Q: What does LAK ΔSCF on r2SCAN geometries give for a Ga atom (with a share of the trapped electrons; neighbours O at 1.89, 1.89 and 1.95 Å; nearest metal Ga at 2.64 Å; 1.67 Å from the defect) at an O vacancy (charge 0; the missing O was bonded to 3 Ga; nearest metals Ga at 1.6 Å, Ga at 1.7 Å, Ga at 2.4 Å, Zn at 3.0 Å and Zn at 3.4 Å) in amorphous gallium zinc oxide with an atomic Ga:Zn ratio of 1:1 (remark: not checked against measurements; a learned potential made the glass)?
A: The XPS chemical shift ΔE_b of the Ga 2p level relative to its mean in the defect-free film is -0.22 eV.

Task: estimate the PBEsol ΔSCF on r2SCAN geometries result for a vacancy–vacancy defect pair (V_P–V_Ga) in gallium(III) phosphide (charge -2, atom: Ga with 3 P at 2.41 to 2.49 Å and 1 Ga at 2.96 Å, 2.0 Å from the defect) (remark: such values missed their lab check, which had only other elements; one k-point can split like atoms by about 0.3 eV).
Answer: Ga 2p core-level binding energy shift from the defect-free crystal -0.65 eV

Task: estimate the PBEsol ΔSCF on r2SCAN geometries result for Ni on the Ga site in monoclinic gallia (charge +1, on the Ga site with 6 O at 1.94 to 2.07 Å, atom: Ga with 6 O at 1.92 to 2.11 Å, 3.1 Å from the defect) (remark: such values missed their lab check, which had only other elements).
Answer: Ga 2p core-level shift relative to the same site in the perfect crystal 0.35 eV and Ga 2p XPS chemical shift vs. the mean of all gallium sites in the defect-free crystal 0.28 eV

Task: estimate the r2SCAN ΔSCF result for a Ga atom (neighbours O at 1.81, 1.84, 1.85 and 1.89 Å; nearest metal Ga at 2.91 Å) in amorphous indium gallium oxide with an atomic In:Ga ratio of 1:2 (defect-free quenched configuration #4) (remark: not checked against measurements; a learned potential made the glass).
Answer: XPS chemical shift ΔE_b of the Ga 2p level relative to its mean in the defect-free film -0.24 eV

Q: What does HSE06 ΔSCF on r2SCAN geometries give for a Ga atom (with a share of the trapped electrons; neighbours O at 1.86, 1.94 and 1.94 Å; nearest metal Ga at 2.54 Å; 4.01 Å from the defect) at interstitial H (charge -1; as a hydroxyl; nearest metals Ga at 2.3 Å, Ga at 2.3 Å, Zn at 3.0 Å, Ga at 3.0 Å and Ga at 3.1 Å) in amorphous gallium zinc oxide with an atomic Ga:Zn ratio of 5:1 (remark: not checked against measurements; a learned potential made the glass; the structure isn't a minimum in HSE06; metals trap two of the electrons; without the cell's charged background, about 0.2 eV higher per unit of positive charge)?
A: The XPS chemical shift ΔE_b of the Ga 2p level relative to its mean in the defect-free film is -0.30 eV.